{"compound": "SrPd4Sb2", "space_group": "P42/mnm", "method": "r²SCAN", "ΔEf [eV/atom]": -0.7}
{"compound": "CdIn4As4Se", "space_group": "R3m", "system": "neutral Se vacancy, Se-rich", "method": "r2SCAN+rVV10", "E_f [eV]": 2.9}
{"compound": "AlNiNd", "space_group": "P-62m", "method": "r²SCAN", "cell volume per atom [A^3/atom]": 19}
{"compound": "Y4HgSe2", "space_group": "Cmcm", "method": "HSE06", "computed band-gap energy [eV]": 0.0}
{"compound": "Sc2OsRh", "space_group": "Fm-3m", "system": "(111) surface", "method": "PBEsol", "surface energy per unit area [J m⁻²]": 2.2}
{"compound": "ScP3O9(11-1) slab", "space_group": "P-1", "method": "r²SCAN", "surface energy per unit area [J m⁻²]": 0.9}
{"compound": "CdAg2GeTe4", "space_group": "I-4", "method": "HSE06", "computed minimum direct band gap [eV]": 0.79}
{"compound": "wurtzite BeO", "system": "N_i", "method": "the study of a defect (r2SCAN, against HSE06's band edges)", "E_form (mid-gap Fermi level, growth conditions favoring the defect) [eV]": 8.01, "interstitial formation energy at mid-gap (elemental reference) [eV]": 6.98}